r2SCAN+D3(BJ) predicts that PdAgZn2 (110) (Fm-3m) (8.7 Å slab) (remark: doubtful) has a DOS near EF (about ±0.2 eV) of 0.331 states/eV per atom. r²SCAN gives Hf5MnRh4 (110) (P4/mmm) (9.0 Å slab) (remark: doubtful) a DOS near EF (about ±0.2 eV) of 0.529 states/eV per atom.